DFT results

With r2SCAN+rVV10, we obtain for monoclinic C13H13ClFNO6 in No. 4 a n(C 2p) per atom summed over filled states of 2.6, a barycentre of the filled part of the C 2p band referenced to the valence band edge Ev of -4.92 eV, a n(H 1s) per atom summed over filled states of 0.7, a barycentre of the filled part of the H 1s band referenced to the valence band edge Ev of -5.22 eV, a n(O 2p) per atom summed over filled states of 4.3 and a barycentre of the filled part of the O 2p band referenced to the valence band edge Ev of -3.88 eV.